First-principles data

With r2SCAN, we obtain for Ru2GeSi (P4/mmm) a volume per atom of 13.0 Å³ per atom. With PBE+U, we obtain for Ni2BaB2O7 (Cmcm, No. 63) a volume per atom of 12.6 Å³ per atom. With PBEsol, we obtain for Nb2Se5 (I4/mmm, No. 139) (at 2 GPa) a volume per atom of 37.1 Å³ per atom. With PBE+D3(BJ), we obtain for MgGeO2 (P4mm, No. 99) a volume per atom of 14.8 Å³ per atom. With EAM (force field), we obtain for Al3Ag2 (P-3m1, No. 164) (-3% uniaxial strain along [0001]) a volume per atom of 19.2 Å³ per atom. With PET-MAD-S 1.6 (machine-learned potential), we obtain for PbSb (P6/mmm, No. 191) a volume per atom of 30.5 Å³ per atom. Calculations on ordered TiCl1.5Br1.5 (Pm, No. 6) with LDA yield a volume per atom of 23.6 Å³ per atom. With MACE-MPA-0 (machine-learned potential), we obtain for ordered Si0.5Ge0.5 (I-4m2, No. 119) a volume per atom of 17.3 Å³ per atom. With PET-MAD-S 1.6 (machine-learned potential), we obtain for Pb4S2SeTe (P2/m, No. 10) a volume per atom of 29.5 Å³ per atom. With PBE, we obtain for Sn4MnRb (Pnma, No. 62) a volume per atom of 32.7 Å³ per atom. Calculations on In3AsSb2 (Imm2, No. 44) (+0.75% biaxial strain in the (001) plane) with r2SCAN+D3(BJ)-ATM yield a volume per atom of 32.7 Å³ per atom. Calculations on Nb3Ti2N5 (R-3m, No. 166) with r2SCAN yield a volume per atom of 10.2 Å³ per atom. With LDA, we obtain for Zn4CdSeTe4 (R-3m, No. 166) a volume per atom of 22.2 Å³ per atom. Calculations on SnHgAu2 (P-6m2, No. 187) (at 2 GPa) with LDA yield a volume per atom of 21.3 Å³ per atom. Calculations on calcium nitride chloride (Ca2NCl) (P-3m1, No. 164) with SevenNet-0+D3(BJ) (machine-learned potential) yield a volume per atom of 18.8 Å³ per atom. Calculations on Hf2TaNbC4 (C2/m) (-3% biaxial strain in the (001) plane) with MACE-MPA-0 (machine-learned potential) yield a volume per atom of 11.3 Å³ per atom.